Calculated properties

Ge2S5Sb2 [P-3m1], atomically thin sheet, 1 ML
functional: rev-vdW-DF2
ΔEf: -0.32 eV/atom

InGaAl2O6 [R3]
functional: PBEsol
remark: doubtful: it includes the strain energy of another functional's geometry
ΔEf: -2.39 eV/atom

Ga3In3S2Se4 [Cm]
functional: PBE+D3
remark: doubtful: it includes the strain energy of another functional's geometry
ΔEf: -0.61 eV/atom

epsilon-InSe [P-6m2]
functional: LDA
remark: doubtful: it includes the strain energy of another functional's geometry
ΔEf: -0.47 eV/atom
lab value: InSe (phase not stated): formation enthalpy -118 kJ/mol, or -0.6115 eV/atom (powder, 298.15 K, uncertainty 13 kJ/mol, auxiliary data not documented, oxygen combustion calorimetry)